First-principles data

Task: estimate the r²SCAN and r²SCAN+rVV10 result for tetragonal InSnO2F [P4mm] (remark: signs depend on the cell's orientation).
Answer: Pockels coefficient r33 5.36 pm/V, Pockels coefficient r51 -3.04 pm/V and Pockels coefficient r13 0.78 pm/V